Within ωB97M-V/SMD//B3LYP-D4 with no outer waters, the aqueous conversion of [Mo(C2H4NO2)(OH)3(H2O)] (distorted octahedral, triplet, ligand bound by 1 amine N and 1 carboxyl O) to [MoO(C2H4NO2)(OH)(H2O)] (trigonal bipyramidal, singlet, ligand bound by 1 amine N and 1 carboxyl O) (balanced by liquid water; ligand, in any protonation state: glycinate) (remark: not checked against measurements) is found to have a standard Gibbs energy change at 25 °C of 3.2 kJ/mol.